Rh7B3 (P63mc, No. 186), r2SCAN-relaxed structure by LAK + Boltzmann transport with a constant mean free path (remark: the same calculation in r2SCAN missed its lab check) -> ordinary Hall coefficient R0 at 295 K in a weak field parallel to a (negative for electron-like carriers) 0.134 ×10⁻¹⁰ m³/C, ordinary Hall coefficient R0 in the low-field limit (T = 295 K, H ∥ c, negative for electrons) 3.10 ×10⁻¹⁰ m³/C, ordinary ⟨RH⟩ (295 K, B → 0, orientation average) 1.12 ×10⁻¹⁰ m³/C
CaIr3Si7 (R-3c, No. 167), r2SCAN-relaxed structure by LAK + Boltzmann transport with a constant mean free path (remark: the same calculation in r2SCAN missed its lab check) -> ordinary Hall coefficient R0 at 295 K in a weak field parallel to a (negative for electron-like carriers) 3.06 ×10⁻¹⁰ m³/C, ordinary Hall coefficient R0 in the low-field limit (T = 295 K, H ∥ c, negative for electrons) 8.08 ×10⁻¹⁰ m³/C, ordinary ⟨RH⟩ (295 K, B → 0, orientation average) 4.74 ×10⁻¹⁰ m³/C
NiBi3 (Pnma, No. 62), r²SCAN meta-GGA geometry, axes labelled c, a, b from longest to shortest by LAK + Boltzmann transport with a constant relaxation time (remark: the same calculation in r2SCAN missed its lab check on Hall coefficients for a constant mean free path; without dispersion, so weakly bound layers or chains may lie too far apart; a component's sign depends on the scattering that is assumed; so anisotropic that a polycrystal's value can lie far from the mean) -> ordinary Hall coefficient R0 at 295 K in a weak field parallel to a (negative for electron-like carriers) 2.51 ×10⁻¹⁰ m³/C, low-field Hall coefficient R0 for H ∥ b at T = 295 K -2.52 ×10⁻¹⁰ m³/C, ordinary Hall coefficient R0 in the low-field limit (T = 295 K, H ∥ c, negative for electrons) 3.34 ×10⁻¹⁰ m³/C, ordinary ⟨RH⟩ (295 K, B → 0, orientation average) 1.11 ×10⁻¹⁰ m³/C
purple plague (AuAl2), r2SCAN-relaxed structure by LAK + Boltzmann transport with a constant mean free path (remark: the same calculation in r2SCAN missed its lab check) -> ordinary RH at 295 K (low-field limit, negative if electron-like) 1.97 ×10⁻¹⁰ m³/C
Ca2Zn3Sn6 (Cmcm, No. 63), after r2SCAN structural relaxation, unit cell with c < a < b by HSE06 + Boltzmann transport with a constant relaxation time (remark: the same calculation in r2SCAN missed its lab check on Hall coefficients for a constant mean free path; the mean Hall coefficient's sign depends on the scattering that is assumed) -> ordinary Hall coefficient R0 at 295 K in a weak field parallel to a (negative for electron-like carriers) 12.7 ×10⁻¹⁰ m³/C, low-field Hall coefficient R0 for H ∥ b at T = 295 K -3.88 ×10⁻¹⁰ m³/C, ordinary Hall coefficient R0 in the low-field limit (T = 295 K, H ∥ c, negative for electrons) 8.75 ×10⁻¹⁰ m³/C, ordinary ⟨RH⟩ (295 K, B → 0, orientation average) 5.85 ×10⁻¹⁰ m³/C
α-YC2, r2SCAN-relaxed structure by LAK + Boltzmann transport with a constant relaxation time (remark: the same calculation in r2SCAN missed its lab check on Hall coefficients for a constant mean free path) -> ordinary Hall coefficient R0 at 295 K in a weak field parallel to a (negative for electron-like carriers) -2.54 ×10⁻¹⁰ m³/C, ordinary Hall coefficient R0 in the low-field limit (T = 295 K, H ∥ c, negative for electrons) -1.46 ×10⁻¹⁰ m³/C, ordinary ⟨RH⟩ (295 K, B → 0, orientation average) -2.19 ×10⁻¹⁰ m³/C
NaPt3B (P6/mmm, No. 191), r2SCAN-relaxed structure by HSE06 + Boltzmann transport with a constant relaxation time (remark: the same calculation in r2SCAN missed its lab check on Hall coefficients for a constant mean free path; a component's sign depends on the scattering that is assumed) -> ordinary Hall coefficient R0 at 295 K in a weak field parallel to a (negative for electron-like carriers) -1.21 ×10⁻¹⁰ m³/C, ordinary Hall coefficient R0 in the low-field limit (T = 295 K, H ∥ c, negative for electrons) -1.74 ×10⁻¹⁰ m³/C, ordinary ⟨RH⟩ (295 K, B → 0, orientation average) -1.38 ×10⁻¹⁰ m³/C
Ca2Pd2Ag (Immm), r2SCAN structure, axes a < b < c by PBEsol + Boltzmann transport with a constant relaxation time (remark: the same calculation in r2SCAN missed its lab check on Hall coefficients for a constant mean free path) -> ordinary Hall coefficient R0 at 295 K in a weak field parallel to a (negative for electron-like carriers) -2.28 ×10⁻¹⁰ m³/C, low-field Hall coefficient R0 for H ∥ b at T = 295 K -4.03 ×10⁻¹⁰ m³/C, ordinary Hall coefficient R0 in the low-field limit (T = 295 K, H ∥ c, negative for electrons) -1.37 ×10⁻¹⁰ m³/C, ordinary ⟨RH⟩ (295 K, B → 0, orientation average) -2.56 ×10⁻¹⁰ m³/C
IrGa2 (Cmcm), r2SCAN structure, axes a < c < b by HSE06 + Boltzmann transport with a constant mean free path (remark: the same calculation in r2SCAN missed its lab check; the mean Hall coefficient's sign depends on the scattering that is assumed; so anisotropic that a polycrystal's value can lie far from the mean) -> ordinary Hall coefficient R0 at 295 K in a weak field parallel to a (negative for electron-like carriers) -5.96 ×10⁻¹⁰ m³/C, low-field Hall coefficient R0 for H ∥ b at T = 295 K 2.93 ×10⁻¹⁰ m³/C, ordinary Hall coefficient R0 in the low-field limit (T = 295 K, H ∥ c, negative for electrons) 2.71 ×10⁻¹⁰ m³/C, ordinary ⟨RH⟩ (295 K, B → 0, orientation average) -0.106 ×10⁻¹⁰ m³/C
Ru2P (Pnma, No. 62), r²SCAN meta-GGA geometry, axes labelled c, a, b from longest to shortest by LAK + Boltzmann transport with a constant mean free path (remark: the same calculation in r2SCAN missed its lab check; a component's sign depends on the scattering that is assumed) -> ordinary Hall coefficient R0 at 295 K in a weak field parallel to a (negative for electron-like carriers) 3.69 ×10⁻¹⁰ m³/C, low-field Hall coefficient R0 for H ∥ b at T = 295 K -2.61 ×10⁻¹⁰ m³/C, ordinary Hall coefficient R0 in the low-field limit (T = 295 K, H ∥ c, negative for electrons) -1.28 ×10⁻¹⁰ m³/C, ordinary ⟨RH⟩ (295 K, B → 0, orientation average) -0.064 ×10⁻¹⁰ m³/C
Mo2OsB2 (Pnnm, No. 58), after r2SCAN structural relaxation, unit cell with c < a < b by PBEsol + Boltzmann transport with a constant mean free path (remark: the same calculation in r2SCAN missed its lab check) -> ordinary Hall coefficient R0 at 295 K in a weak field parallel to a (negative for electron-like carriers) -1.51 ×10⁻¹⁰ m³/C, low-field Hall coefficient R0 for H ∥ b at T = 295 K 0.503 ×10⁻¹⁰ m³/C, ordinary Hall coefficient R0 in the low-field limit (T = 295 K, H ∥ c, negative for electrons) -0.533 ×10⁻¹⁰ m³/C, ordinary ⟨RH⟩ (295 K, B → 0, orientation average) -0.514 ×10⁻¹⁰ m³/C
trigonal BaSi2, r2SCAN-relaxed structure by HSE06 + Boltzmann transport with a constant mean free path (remark: the same calculation in r2SCAN missed its lab check) -> ordinary Hall coefficient R0 at 295 K in a weak field parallel to a (negative for electron-like carriers) -1.27 ×10⁻¹⁰ m³/C, ordinary Hall coefficient R0 in the low-field limit (T = 295 K, H ∥ c, negative for electrons) -5.26 ×10⁻¹⁰ m³/C, ordinary ⟨RH⟩ (295 K, B → 0, orientation average) -2.60 ×10⁻¹⁰ m³/C
L12 Pt3In, r2SCAN-relaxed structure by r²SCAN + SOC + Boltzmann transport with a constant mean free path (remark: the same calculation in r2SCAN missed its lab check) -> ordinary RH at 295 K (low-field limit, negative if electron-like) 3.00 ×10⁻¹⁰ m³/C
Lu4Ni13C4 (Cmmm, No. 65), after r2SCAN structural relaxation, unit cell with c < a < b by HSE06 + Boltzmann transport with a constant mean free path (remark: the same calculation in r2SCAN missed its lab check; a component's sign depends on the scattering that is assumed) -> ordinary Hall coefficient R0 at 295 K in a weak field parallel to a (negative for electron-like carriers) -1.16 ×10⁻¹⁰ m³/C, low-field Hall coefficient R0 for H ∥ b at T = 295 K 3.78 ×10⁻¹⁰ m³/C, ordinary Hall coefficient R0 in the low-field limit (T = 295 K, H ∥ c, negative for electrons) -0.973 ×10⁻¹⁰ m³/C, ordinary ⟨RH⟩ (295 K, B → 0, orientation average) 0.548 ×10⁻¹⁰ m³/C
RuSb (Pnma, No. 62), r²SCAN meta-GGA geometry, axes labelled c, a, b from longest to shortest by r²SCAN + SOC + Boltzmann transport with a constant mean free path (remark: the same calculation in r2SCAN missed its lab check; a component's sign depends on the scattering that is assumed) -> ordinary Hall coefficient R0 at 295 K in a weak field parallel to a (negative for electron-like carriers) 2.33 ×10⁻¹⁰ m³/C, low-field Hall coefficient R0 for H ∥ b at T = 295 K 0.798 ×10⁻¹⁰ m³/C, ordinary Hall coefficient R0 in the low-field limit (T = 295 K, H ∥ c, negative for electrons) 1.46 ×10⁻¹⁰ m³/C, ordinary ⟨RH⟩ (295 K, B → 0, orientation average) 1.53 ×10⁻¹⁰ m³/C
Hf4CuP (P4/mcc, No. 124), r2SCAN-relaxed structure by r²SCAN + SOC + Boltzmann transport with a constant mean free path (remark: the same calculation in r2SCAN missed its lab check) -> ordinary Hall coefficient R0 at 295 K in a weak field parallel to a (negative for electron-like carriers) 2.72 ×10⁻¹⁰ m³/C, ordinary Hall coefficient R0 in the low-field limit (T = 295 K, H ∥ c, negative for electrons) 2.71 ×10⁻¹⁰ m³/C, ordinary ⟨RH⟩ (295 K, B → 0, orientation average) 2.72 ×10⁻¹⁰ m³/C